Simulation summary

| Formula | Space group | System | Theory | E_form [eV] |
|---|---|---|---|---|
| LiTi₃N₄ | No. 65 | neutral point defect V_N, in the nitrogen-rich limit | r2SCAN | 2.60 |
| CdBeSe₂ | No. 33 | neutral point defect V_Se, in the selenium-rich limit | r²SCAN+rVV10 | 3.24 |